DFT results

cubic ordered SnHf0.5Ti0.5O3 (#225) by TPSS → V/N 13.0 Å^3/atom